DFT results

With DFT (PBEsol), we obtain for the TaGa2Al (100) surface (#119) (t_film = 7.6 Å) a ⟨d_NN⟩ of 2.672 Å, a separation of the film's two opposite outermost atomic planes of 5.963 Å and a shortest interatomic distance of 2.626 Å.
Calculations on the TiNiGa (10-10) surface (#189) (t_film = 11.6 Å) with DFT (PBEsol) yield a ⟨d_NN⟩ of 2.449 Å, a separation of the film's two opposite outermost atomic planes of 10.08 Å and a shortest interatomic distance of 2.403 Å.